a free-standing (001) film of 6 cation layers cut from polar orthorhombic (Pca21) HfO2, polar axis c, 1×2 cell, with 2 × (OH⁻ added on the positive face and H⁺ added on the negative face), doped with 1 Al for Hf and 1 F for O per 52 Å² cell, dopants in the outermost cation layer at the polarization's positive face / one-shot HSE06 on r2SCAN+rVV10 orbitals and geometries (remark: the same calculation in r2SCAN+rVV10 missed its lab check) / dopant segregation energy referenced to the central layers of the film (negative values favour segregation) -1.192 eV per Al